First-principles data

At the r2SCAN+rVV10 level, ZnInIO6 (space group P42nm) shows a ρ of 6.42 g/cm3 and a cohesive energy of 3.65 eV/atom.

At the DFT-PBE level, Ca₂Ir₂Ge (calcium iridium germanide) (space group Immm) shows a ρ of 8.56 g/cm3, an energy above the convex hull of competing phases of 62 meV/atom, a cohesive energy of 5.01 eV/atom and a DOS(EF) of 0.58 per eV per atom.

According to DFT-r2SCAN, intermetallic Y₃PdAg₂In₃ (space group P-6m2) has a ρ of 7.47 g/cm3, an energy above the convex hull of competing phases of 57 meV/atom, a cohesive energy of 3.87 eV/atom and a DOS(EF) of 0.59 per eV per atom.

At the optB86b-vdW level, Cu₂GeI₄ (space group C2/m) shows a ρ of 5.51 g/cm3 and an energy above the convex hull of competing phases of 17 meV/atom.

At the DFT-r2SCAN level, CuBS₂ (space group Pna2₁) shows a ρ of 4.07 g/cm3, an energy above the convex hull of competing phases of -12 meV/atom and a cohesive energy of 4.44 eV/atom.

At the r2SCAN+rVV10 level, CeRu₂OsB₂ (cerium ruthenium osmium boride) (space group Cmmm) shows a ρ of 11.67 g/cm3, an energy above the convex hull of competing phases of 6 meV/atom, a cohesive energy of 6.98 eV/atom and a DOS(EF) of 0.64 per eV per atom.

According to DFT-r2SCAN, Sr2IrTaO6 (space group C2/m) has a ρ of 8.47 g/cm3, an energy above the convex hull of competing phases of 11 meV/atom and a cohesive energy of 6.25 eV/atom.

At the DFT-r2SCAN level, LiTiO(PO₄) (lithium titanyl phosphate) (space group P2₁/c) shows a ρ of 3.13 g/cm3, an energy above the convex hull of competing phases of 23 meV/atom and a cohesive energy of 5.80 eV/atom.

At the r2SCAN+rVV10 level, AgAuO₂ (silver gold oxide) (space group C2/m) shows a ρ of 10.01 g/cm3, an energy above the convex hull of competing phases of 45 meV/atom and a cohesive energy of 3.37 eV/atom.

According to r2SCAN+rVV10, LaRh3Si2 (space group Imma) has a ρ of 8.56 g/cm3, an energy above the convex hull of competing phases of -58 meV/atom, a cohesive energy of 6.34 eV/atom and a DOS(EF) of 0.16 per eV per atom.

According to r2SCAN+U, CrMoO6 (space group Pm) has a ρ of 3.37 g/cm3 and an energy above the convex hull of competing phases of 73 meV/atom.

According to DFT-r2SCAN, B2 YMg (space group Pm-3m) has a ρ of 3.39 g/cm3, a cohesive energy of 3.03 eV/atom and a DOS(EF) of 1.198 per eV per atom.